Computed values

Calculations on tetragonal dimolybdenum carbide (I4/mcm) with optB88-vdW yield a density of states within about 0.4 eV of the Fermi level of 0.622 states/eV per atom.
Calculations on Al substituting for B in Sc2Rh5B2Si (P4/mbm) (1 in 8) with HSE06 yield a density of states within about 0.4 eV of the Fermi level of 0.180 states/eV per atom.
With BEEF-vdW, we obtain for tetragonal Ni2Rh3 (I4/mmm) a density of states within about 0.4 eV of the Fermi level of 1.732 states/eV per atom.
With optB86b-vdW, we obtain for cubic Ga2Sc6O (Fm-3m) a density of states within about 0.4 eV of the Fermi level of 1.004 states/eV per atom.
Calculations on trigonal ordered PtS0.75Te1.25 (P3m1) with r2SCAN+D3(BJ) yield a density of states within about 0.4 eV of the Fermi level of 0.321 states/eV per atom.
Calculations on Br substituting for Te (site 1 of 2) in La8GeP3Te4 (R-3m) (1 in 8) with r2SCAN yield a density of states within about 0.4 eV of the Fermi level of 0.395 states/eV per atom.
Calculations on Mg on the Hf site (15-fold site) in orthorhombic AlHf3N (Cmcm) (1 in 18) with HSE06 yield a density of states within about 0.4 eV of the Fermi level of 0.382 states/eV per atom.
Calculations on tetragonal RuSc2Mg3 (P4/mmm) with PBEsol yield a density of states within about 0.4 eV of the Fermi level of 0.463 states/eV per atom.
Calculations on La3SnO3 (P-1) with BEEF-vdW (remark: doubtful) yield a density of states within about 0.4 eV of the Fermi level of 0.231 states/eV per atom.
Calculations on Al on the Sn site (site 2 of 3) in triclinic Sn3SbBi3 (P-1) (8.33% Al) with PBEsol yield a density of states within about 0.4 eV of the Fermi level of 0.522 states/eV per atom.
Calculations on Ag on the Au site in tetragonal Au2YMg2 (I4/mmm) (1 in 10) with MS0 yield a density of states within about 0.4 eV of the Fermi level of 0.505 states/eV per atom.
Calculations on Ru5PdGa5Pb (P1) (far pair) with LDA yield a density of states within about 0.4 eV of the Fermi level of 0.551 states/eV per atom.
Calculations on La3Co (Pnma) with HSE06 yield a density of states within about 0.4 eV of the Fermi level of 0.840 states/eV per atom.
With HSE12s, we obtain for tetragonal Ni2Ru5FeCo8 (I-42m) a density of states within about 0.4 eV of the Fermi level of 0.350 states/eV per atom, a spin polarisation near the Fermi level of -23.10 % and a largest spin moment on one atom of 3.492 μB.
Calculations on tetragonal FeTa4P (P4/mcc) with HSE06 yield a density of states within about 0.4 eV of the Fermi level of 0.542 states/eV per atom.
Calculations on trigonal Nb2FeBa3O9 (P-3m1) with AM05 yield a density of states within about 0.4 eV of the Fermi level of 0.356 states/eV per atom, a spin polarisation near the Fermi level of -5.67 % and a largest spin moment on one atom of 1.120 μB.
Calculations on La2ZnSi (P21/m) with PBEsol yield a density of states within about 0.4 eV of the Fermi level of 0.979 states/eV per atom.
With HSE06, we obtain for the neutral Al vacancy in tetragonal AlInMg (I4mm) (27-atom cell) a density of states within about 0.4 eV of the Fermi level of 0.364 states/eV per atom.
With r2SCAN+D3(BJ)-ATM, we obtain for neutral Zr on the Ag site in tetragonal Zn2AgZr (P4/mmm) (32-atom cell) a density of states within about 0.4 eV of the Fermi level of 0.539 states/eV per atom.
Calculations on Bi on the Sb site in hexagonal Hf2Sc3Sb3 (P6_3/mcm) (1 in 12) with PBEsol yield a density of states within about 0.4 eV of the Fermi level of 0.629 states/eV per atom.
Calculations on vanadium on the Nb site in tetragonal Nb2Sr3O7 (I4/mmm) (1 in 4) with GAM yield a density of states within about 0.4 eV of the Fermi level of 0.238 states/eV per atom, a spin polarisation near the Fermi level of 12.06 %, a net spin moment of the cell of 2.975 μB and a largest spin moment on one atom of 2.178 μB.
With MS0, we obtain for Bi on the Sb site in trigonal AuZr3Hf3Sb2 (P31m) (1 in 6) a density of states within about 0.4 eV of the Fermi level of 0.624 states/eV per atom.
With PBEsol, we obtain for Ti on the Nb site in orthorhombic Sn5Nb (Pmma) (1 in 4) a density of states within about 0.4 eV of the Fermi level of 0.488 states/eV per atom.
Calculations on neutral H at an interstitial site in hexagonal CuAgO2 (P6_3/mmc) (32-atom cell) with r2SCAN (remark: doubtful: the run may have ended in a false, metastable or unconverged electronic or spin state) yield a density of states within about 0.4 eV of the Fermi level of 0.210 states/eV per atom, a spin polarisation near the Fermi level of -12.10 % and a net spin moment of the cell of 13.82 μB.
Calculations on Co substituting for Ni in Sc3Ni2Ga (P4/mmm) (1 in 8) with HSE06 yield a density of states within about 0.4 eV of the Fermi level of 0.479 states/eV per atom.
Calculations on Zn on the Al site in hexagonal Al2C (P6_3/mmc) (1 in 36) with HSE06 yield a density of states within about 0.4 eV of the Fermi level of 0.071 states/eV per atom.
With optB88-vdW, we obtain for neutral interstitial C in orthorhombic AlZr3C (Cmcm) (30-atom cell) a density of states within about 0.4 eV of the Fermi level of 0.660 states/eV per atom.
Calculations on Au substituting for Rh in HfRh2Zn (Fm-3m) (1 in 16) with r2SCAN yield a density of states within about 0.4 eV of the Fermi level of 0.396 states/eV per atom.
Calculations on Na on the Ca site in hexagonal Ni3Fe2Ca (P6/mmm) (1 in 6) with BEEF-vdW yield a density of states within about 0.4 eV of the Fermi level of 0.773 states/eV per atom, a spin polarisation near the Fermi level of -62.47 %, a net spin moment of the cell of 42.7 μB and a largest spin moment on one atom of 2.769 μB.
Calculations on tetragonal PbAl15Ir8Ta8 (I4mm) with PBEsol yield a density of states within about 0.4 eV of the Fermi level of 0.300 states/eV per atom.
Calculations on Fe3Co5Pd2 (P3m1) with r2SCAN yield a density of states within about 0.4 eV of the Fermi level of 0.896 states/eV per atom, a spin polarisation near the Fermi level of -69.32 % and a largest spin moment on one atom of 3.001 μB.
With HISS, we obtain for Co on the Ni site in tetragonal CuNiTi4 (P4/mmm) (1 in 4) a density of states within about 0.4 eV of the Fermi level of 0.464 states/eV per atom.